- tungsten (W) (Im-3m), randomly placed Zn atoms on W sites, N_defects/N_sites = 12.0/100: LDA on PBEsol geometries DOS at E_F 0.51 states/(eV atom)
- molybdenum (Mo) (Im-3m), randomly placed Ge atoms on Mo sites, N_defects/N_sites = 3.0/100: r²SCAN on PBEsol geometries DOS at E_F 0.52 states/(eV atom)